DFT results

When Mn substituting for Al at the Σ3 (112)[1-10] symmetric tilt grain boundary in CsCl-type RuAl (1.15 solute atoms per nm²) is calculated with PBEsol (remark: not checked against measurements), the segregation energy at the most favourable site relative to the corresponding bulk RuAl site, negative if bound is -0.24 eV.